{"compound": "tetragonal LaVO4", "space_group": "I41/amd", "system": "(100) surface, 11.3 Å film", "method": "HSE06", "EA [eV]": 3.68}
{"compound": "Ge2SbGaTe5", "space_group": "P3m1", "system": "Zn_Sb, site fraction 1/4", "method": "rev-vdW-DF2", "average DOS within approximately ±0.4 eV of the Fermi level [states/eV per atom]": 0.350}
{"compound": "Ga3AlAs4", "space_group": "Cm", "method": "PBE", "lattice constant a [Å]": 13.51, "b-axis length [Å]": 4.075, "cell length c [Å]": 7.052, "ρ [g/cm3]": 4.657, "⟨d_NN⟩ [Å]": 2.490, "angle β between the conventional lattice vectors a and c [°]": 100.1}
{"compound": "ZrSnS2Se2", "space_group": "P2/m", "system": "sheet, 2 layers", "method": "rVV10", "electron work function [eV]": 6.02}
{"compound": "LaPtIn(10-10) surface", "space_group": "P-62m", "system": "slab thickness = 6.6 Å", "method": "r2SCAN", "surface energy [J/m²]": 1.15}
{"compound": "TiMoC", "space_group": "I-4m2", "method": "r2SCAN", "lattice constant a [Å]": 4.266, "cell length c [Å]": 8.535, "ρ [g/cm3]": 6.662, "⟨d_NN⟩ [Å]": 2.040, "minimum distance between any two atoms [Å]": 1.993}
{"compound": "ZnWO4", "space_group": "C2/c", "system": "sheet, 2 layers", "method": "optB86b-vdW", "EA [eV]": 4.40}
{"compound": "AlCu", "space_group": "P4/mmm", "system": "(110) surface, 10.0 Å film", "method": "SevenNet-l3i5 (machine-learned potential)", "surface energy [J/m²]": 1.20}
{"compound": "3R-tungsten disulfide", "space_group": "R3m", "method": "GLLB-SC", "theoretical E_g (direct) [eV]": 2.275, "experiment": "smallest direct gap 2.06 eV (3R, 77 K, A exciton transition energy, exciton binding not added)"}
{"compound": "Ge3Si3N8", "space_group": "P-6", "system": "Sb_Ge, site fraction 1/6", "method": "r2SCAN+D3(BJ)", "remark": "doubtful", "M_tot per cell [μ_B]": 0.336, "maximum spin magnetic moment on a single atom [μ_B]": 0.068}
{"compound": "GaAl2P3(11-20) surface", "space_group": "P3m1", "system": "slab thickness = 5.8 Å", "method": "HSE06@PBE", "theoretical energy gap [eV]": 1.15}
{"compound": "In2AlAs3(0 1 0) surface", "space_group": "Imm2", "system": "slab thickness = 12.6 Å", "method": "HSE06@PBE", "ionization potential (IP) [eV]": 5.30}